DFT results

Crystal, Symmetry, Method, Remark, Result
Ni7Pt2Fe2Mn, "Pmmm, no. 47", MACE-MPA-0 (machine-learned potential), -, volume 12 Å³ per atom
boron carbide (B13C2), -, GGA-PBE, -, lowest optical phonon at the zone centre (negative if imaginary) 361.3 cm⁻¹
germanium disulfide, "P4_2/nmc, no. 137", r2SCAN+D3(BJ), without LO-TO splitting, highest zone-center phonon frequency 473 cm⁻¹
ordered Rb0.5Na0.5Au3S2, "Cm, no. 8", PBEsol+D3(BJ), doubtful: it includes the strain energy of another functional's geometry, formation energy -0.1 eV per atom